First-principles data

Calculations on monoclinic InGa6P4Sb3 in #8 with HSE06 yield an E_f of -0.3 eV/atom. Calculations on tetragonal Cs2SbOCl5 in #107 with TM yield an E_f of -1.5 eV/atom. Calculations on AlGa2PAs2 in I-4m2 with LDA yield an E_f of -0.4 eV/atom. Calculations on orthorhombic In2Ga3Sb5 in #44 with LDA (remark: doubtful: it includes the strain energy of another functional's geometry) yield an E_f of -0.1 eV/atom. Calculations on tetragonal TiTaSb in #139 with WC (remark: doubtful: it includes the strain energy of another functional's geometry) yield an E_f of -0.4 eV/atom. With PET-OMAD-S (machine-learned potential), we obtain for tetragonal YPtAu2 in #123 an E_f of -0.7 eV/atom. Calculations on cubic Mg3GeO in #221 with PBEsol yield an E_f of -1.1 eV/atom. Calculations on monoclinic MgCdSeS in #9 with r²SCAN yield an E_f of -1.2 eV/atom. Calculations on Ru2NiAl3 in Cmmm with PBEsol yield an E_f of -0.7 eV/atom. Calculations on InGa4P5 in R3m with PET-OMat-S (machine-learned potential) yield an E_f of -0.4 eV/atom. With SevenNet-l3i5 (machine-learned potential), we obtain for orthorhombic ZnGaAsO in #29 an E_f of -0.7 eV/atom. With r2SCAN+rVV10, we obtain for orthorhombic BaMg3O4 in #65 (remark: doubtful: it includes the strain energy of another functional's geometry) an E_f of -2.6 eV/atom. With PBEsol, we obtain for infinite-layer barium cuprate an E_f of -1.7 eV/atom. With RPA@r2SCAN, we obtain for orthorhombic V2PdSi2 in #71 an E_f of -0.4 eV/atom. Calculations on hexagonal KScO2 in #194 with LDA (remark: doubtful: it includes the strain energy of another functional's geometry) yield an E_f of -3.2 eV/atom. With PBEsol, we obtain for Cs2TeCl4I2 in I4/mmm an E_f of -1.3 eV/atom. With LDA, we obtain for Ba3Ta2O8 in R-3m (remark: doubtful: it includes the strain energy of another functional's geometry) an E_f of -3.2 eV/atom. Calculations on tetragonal Hf2Ag in #139 with BEEF-vdW yield an E_f of -0.1 eV/atom. Calculations on NbV3Ni8 in Immm with r²SCAN yield an E_f of -0.2 eV/atom. With TPSS, we obtain for orthorhombic TiGeSi in #44 an E_f of -0.4 eV/atom. With BLYP, we obtain for trigonal PdAuCoSn2 in #156 an E_f of 0.0 eV/atom. Calculations on Be2TeO in Cm with LDA yield an E_f of -1.4 eV/atom. Calculations on Ta2AlC in R3m with r²SCAN yield an E_f of -0.6 eV/atom. With r²SCAN, we obtain for trigonal Hg4SSeTe2 in #156 an E_f of -0.2 eV/atom.